Computed values

Calculations on α-zirconium (P6_3/mmc, hexagonal) with DFT-LDA yield a frequency of the lowest Γ-point optical mode (negative values denote imaginary frequencies) of 49.19 cm-1.